Computed values

crystal & space group & case & theory & remark & Seebeck coefficient at 900 K (doping 1e+18 per cm³) [μV/K] & Seebeck coefficient at 900 K (doping 1e+19 per cm³) [μV/K] & Seebeck coefficient at 900 K (doping 1e+20 per cm³) [μV/K] & Seebeck coefficient at 900 K (doping 1e+21 per cm³) [μV/K] \\
\hline
CsCa(NO₂)₃ & R3 & hole carriers & r2SCAN+SOC & The holes are so heavy that they may hop rather than move in bands, which the calculation assumes & 862 & 664 & 465 & 266 \\
ordered In₀.₅GaAl₀.₅S₃ & C2/c & mobile electrons & HSE06+SOC & - & -548 & -356 & -196 & -73 \\
Pb₂TiO₄ & Pnma & hole carriers & HSE06+SOC & - & 747 & 548 & 351 & 164 \\
NbO2F & Ima2 & electrons & HSE06+SOC & - & -700 & -502 & -304 & -121 \\